Formula; Case; Functional; Remark; Result
bare AlN(10-10); "O atom (in C5H2F5O2; bonded to H and C, and to Al of the surface; donating an H bond to O) of reacted hexafluoroacetylacetone (enol) (split into C5H2F5O2 (on Al and N) and F (on Al)), coverage 1.08 per nm²"; HSE06 ΔSCF on r2SCAN+rVV10 geometries; "not checked against measurements; other products may be lower"; core-level O 1s binding-energy shift (relative to O bonded to H and C in gaseous Hhfac) -1.02 eV
a-Al2O3/a-InGaZnO4 stack; "O atom (bonded to 3 Al at 1.77 to 1.82 Å; 1.4 Å into the amorphous Al2O3 from the interface) in a stack"; r2SCAN ΔSCF on HSE06 geometries; "atoms' shifts narrowly missed their lab check; one small model of the interface"; core-level O 1s binding-energy shift (relative to the mean line inside the amorphous Al2O3) 0.76 eV
gaseous phosphoryl chloride (POCl3); O atom (bonded to P), free molecule; all-electron r2SCAN ΔSCF on r2SCAN+rVV10 geometries; -; core-level O 1s binding-energy shift (relative to O bonded to 2 H in gaseous H2O) -1.99 eV
amorphous In-Zn-O with In:Zn = 1:1; "O atom (neighbours Zn at 1.97 Å (which has 3 O), Zn at 2.13 Å (5 O), Zn at 2.13 Å (4 O), In at 2.17 Å (6 O), Zn at 2.50 Å (5 O); 2.51 Å from the defect) at an O vacancy with one H 2.3 Å away (charge -1; as H on metal; the missing O was bonded to 1 In and 3 Zn; the metals nearest to the vacant site are In at 1.5 Å, Zn at 1.7 Å, Zn at 1.9 Å, Zn at 2.4 Å and Zn at 3.4 Å)"; r2SCAN ΔSCF; "not checked against measurements; a learned potential made the glass; it may ionize in a larger cell; metals trap two of the electrons, and in HSE06 such forms are almost never as stable as charge +1; without the cell's charged background, about 0.2 eV higher per unit of positive charge"; core-level O 1s binding-energy shift (relative to its element's mean in the defect-free film) -0.26 eV